Computed values

With CCSD(T)//ωB97X-D3(BJ), we obtain for the reaction CrOBr3(g) + e⁻ → CrBr3⁺(g) + O⁻(g) + e⁻ (remark: not checked against measurements; some of this molecule's thresholds have a large triples correction; a ground state's spin is unsure) a thermochemical threshold Eth(0 K) of 12.74 eV.
With CCSD(T)//ωB97X-D3(BJ), we obtain for the gas-phase dissociative electron attachment e⁻ + Me2S → CH3SCH2 + H⁻ (parent molecule: dimethyl sulfide) (remark: not checked against measurements) a thermochemical threshold Eth(0 K) of 3.25 eV.
With CCSD(T)//ωB97X-D3(BJ), we obtain for the dissociative attachment process e + CF3OCHF2 → F⁻ + CF3OCHF in the gas phase (parent molecule: difluoromethyl trifluoromethyl ether) (remark: not checked against measurements) a thermochemical threshold Eth(0 K) of 1.93 eV.
With r2SCAN-D4//ωB97X-D3(BJ), we obtain for the gas-phase dissociative ionization e⁻ + GaH2(NMe3) → GaH(NMe3)⁺ + H + 2 e⁻ (remark: not checked against measurements) a thermochemical threshold Eth(0 K) of 8.70 eV.
With r2SCAN-D4//ωB97X-D3(BJ), we obtain for the dissociative attachment process e + ReO3(OH) → O⁻ + ReO2(OH) in the gas phase (remark: not checked against measurements) a thermochemical threshold Eth(0 K) of 4.87 eV.
With CCSD(T)//ωB97X-D3(BJ), we obtain for the gas-phase dissociative electron attachment e⁻ + BMeBr → BBr + CH3⁻ (remark: not checked against measurements) a thermochemical threshold Eth(0 K) of 2.65 eV.
Calculations on the gas-phase DEA channel Al(NH2)3 + e⁻ → Al(NH2)2 + NH2⁻ with r2SCAN-D4//ωB97X-D3(BJ) (remark: not checked against measurements) yield a thermochemical threshold Eth(0 K) of 3.79 eV.
Calculations on the gas-phase dissociative electron attachment e⁻ + ZrCl → Zr⁻ + Cl with PBE0-D3(BJ)//ωB97X-D3(BJ) (remark: not checked against measurements; a ground state's spin is unsure; an atom's spin-orbit lowering may be too small) yield a thermochemical threshold Eth(0 K) of 4.40 eV.